DFT results

| crystal | symmetry | system | lab value | functional | result |
|---|---|---|---|---|---|
| Ag$_{9}$Pt | P4/mmm | - | - | DFT-r2SCAN | softest optical mode frequency at q = 0 (negative if unstable) 30.32 cm^-1 |
| Hf$_{2}$RuAu | Fm$\bar{3}$m | keeping the Hf$_{2}$RuCu lattice | - | DFT-HSE06 | softest optical mode frequency at q = 0 (negative if unstable) 79.15 cm^-1 |
| FeSi-type RuSi | P2$_{1}$3 | - | - | DFT-PBEsol | softest optical mode frequency at q = 0 (negative if unstable) 163.3 cm^-1 |
| VRh3 | Pm-3m | -0.75% uniaxial strain along [111] | - | HSE12 | softest optical mode frequency at q = 0 (negative if unstable) 122.0 cm^-1 |
| Ni$_{2}$AgCuIn$_{2}$ | P3m1 | (11$\bar{2}$0) plane strained biaxially by -1% | - | SevenNet-l3i5 (machine-learned potential) | softest optical mode frequency at q = 0 (negative if unstable) 65.96 cm^-1 |
| HfTe$_{2}$ | R$\bar{3}$m | - | - | rVV10 | softest optical mode frequency at q = 0 (negative if unstable) 17.52 cm^-1 |
| Ba$_{2}$CuO$_{2}$F | R$\bar{3}$m | (0001) plane strained biaxially by -1% | - | DFT-PBEsol | softest optical mode frequency at q = 0 (negative if unstable) 44.19 cm^-1; ⟨ε$_{∞}$⟩ 3.760; long-wavelength index of refraction (isotropic average) 1.939; birefringence (n$_{e}$ − n$_{o}$) -0.142 |
| rocksalt SrO | Fm$\bar{3}$m | (001) plane strained biaxially by -0.8% | unstrained SrO (Fm-3m): electronic permittivity 3.31 (square of refractive index, labelled sodium D line), refractive index 1.87 (average index) | DFT-r2SCAN | softest optical mode frequency at q = 0 (negative if unstable) 200.4 cm^-1; ⟨ε$_{∞}$⟩ 3.522; long-wavelength index of refraction (isotropic average) 1.877; birefringence (n$_{e}$ − n$_{o}$) -0.002 |
| ordered PbS$_{0.2}$Se$_{0.6}$Te$_{0.2}$ | R3m | - | - | DFT-PBEsol | softest optical mode frequency at q = 0 (negative if unstable) 32.02 cm^-1; mean phonon thermal conductivity κ$_{ph}$ at a temperature of 300 K 1.214 W/m-K; κ$_{ph}$(300 K) perpendicular to the c axis 1.209 W/m-K; lattice contribution to the c-axis thermal conductivity at room temperature 1.223 W/m-K; mean phonon thermal conductivity κ$_{ph}$ at room temperature, excluding phonon-isotope scattering 1.215 W/m-K |
| MoN | P6$_{3}$/mmc | - | - | DFT (LDA) | softest optical mode frequency at q = 0 (negative if unstable) 117.7 cm^-1 |
| AlP | P4$_{2}$/mnm | - | AlP (cubic, F-43m): thermal conductivity 92 W/(m K); AlP (zincblende, F-43m): thermal conductivity 0.9 W/(cm K) | DFT-PBEsol | softest optical mode frequency at q = 0 (negative if unstable) 40.89 cm^-1; mean phonon thermal conductivity κ$_{ph}$ at a temperature of 300 K 37.96 W/m-K; κ$_{ph}$(300 K) perpendicular to the c axis 32.65 W/m-K; lattice contribution to the c-axis thermal conductivity at room temperature 48.58 W/m-K; mean phonon thermal conductivity κ$_{ph}$ at room temperature, excluding phonon-isotope scattering 37.96 W/m-K |
| Ba$_{2}$InSbO$_{6}$ | Fm$\bar{3}$m | - | - | DFT-PBEsol | softest optical mode frequency at q = 0 (negative if unstable) -65.86 cm^-1 |
| AsPO$_{4}$ | Cmcm | - | - | r²SCAN+D3(BJ) | softest optical mode frequency at q = 0 (negative if unstable) -103.8 cm^-1; ⟨ε$_{∞}$⟩ 3.463; long-wavelength index of refraction (isotropic average) 1.861 |
| BaAlP$_{2}$O$_{8}$ | P$\bar{3}$m1 | - | - | DFT-PBEsol | softest optical mode frequency at q = 0 (negative if unstable) 45.82 cm^-1 |
| BiGaO$_{3}$ | R3c | - | - | DFT-r2SCAN | softest optical mode frequency at q = 0 (negative if unstable) 81.47 cm^-1; mean phonon thermal conductivity κ$_{ph}$ at a temperature of 300 K 4.211 W/m-K; κ$_{ph}$(300 K) perpendicular to the c axis 3.975 W/m-K; mean phonon thermal conductivity κ$_{ph}$ at room temperature, excluding phonon-isotope scattering 4.213 W/m-K |
| Ta$_{2}$NbRu$_{2}$Cu | P4mm | - | - | DFT-PBEsol | softest optical mode frequency at q = 0 (negative if unstable) 76.93 cm^-1 |